Calculated properties

compound; system; functional; scissile Al–H bond distance [Å]; Mayer bond order of the Al–H bond broken in the reaction; F–H separation for the bond created by the reaction [Å]; Mayer bond index of the F-H bond that the reaction creates
the reactant complex of the gas-phase abstraction AlH(CH3)2 + F → Al(CH3)2 + HF; doublet; ωB97X-D3(BJ); 1.59; 0.94; 2.76; 0.00